Computed values

Task: estimate the LDA result for Na$_3$PS$_4$ (sodium thiophosphate) (No. 114) (under 3 GPa).
Answer: relative volume change -7.681 %

Q: What does PBEsol give for Na4IrO4 (I4/m) (at 5 GPa)?
A: The relative volume change is -7.197 %.

Task: estimate the PBE result for PbTi$_2$SnO$_6$ (No. 123) (under 3 GPa).
Answer: relative volume change -1.658 %

Task: estimate the PBEsol result for AlB5N6 (R3) (at 2 GPa).
Answer: relative volume change -0.590 %

Q: What does PBE give for Ti6GaBSb (P-6) (at 12 GPa)?
A: The relative volume change is -7.646 %.

Q: What does r²SCAN give for GaSb (I-4m2) (at 1.5 GPa)?
A: The relative volume change is -2.315 %.

Q: What does rev-vdW-DF2 give for GeSi$_3$C$_6$ (No. 160) (under 2 GPa)?
A: The relative volume change is -1.568 %.

Q: What does PBEsol give for TaVSe5 (I4mm) (at 1.5 GPa)?
A: The relative volume change is -3.302 %.

Q: What does PBEsol give for beta-Si3N4 (P63/m) (at 10 GPa)?
A: The relative volume change is -3.766 %.

Task: estimate the r²SCAN result for Ca$_2$LaCP (No. 99) (under 2 GPa).
Answer: relative volume change -3.890 %

Task: estimate the rev-vdW-DF2 result for PbZnS$_2$ (No. 187) (under 0.5 GPa).
Answer: relative volume change -3.085 %

Q: What does PBE give for Na$_3$CuI$_4$ (No. 166) (under 1 GPa)?
A: The relative volume change is -4.298 %.

Task: estimate the r²SCAN result for K3Sb (P63/mmc) (at 1.5 GPa).
Answer: relative volume change -8.896 %

Q: What does PBEsol give for NbRuN$_2$ (No. 174) (under 1.5 GPa)?
A: The relative volume change is -0.482 %.

Q: What does PBEsol give for Sc2Y2AlN5 (R3m) (at 20 GPa)?
A: The relative volume change is -8.218 %.

Q: What does PBE+D3(BJ) give for AlB$_3$N$_2$P$_2$ (No. 156) (under 1.5 GPa)?
A: The relative volume change is -1.363 %.